O at an interstitial site near the interface between (11-20)-oriented 4H-SiC and its SiO2 overlayer (0.8 Å from interface 1 in a-SiO2, bonded to 2 Si for q = 0 and to 2 Si for q = -2) was studied in HSE06 (remark: one site in one model; its rebonding leaves an atom further out short of a bond; its depth differs with its charge; this method missed its lab check), where its isotropic C-13 hyperfine coupling of the atom with the most spin (charge state -1) equals 96.2 MHz.